Simulation summary

Calculations on LiO$_2$Y (No. 62) with DFT (PBEsol) yield a mass density of 4.35 g/cc. In the lab, LiO2Y (phase not stated) shows a density of 4.12 g/cm³.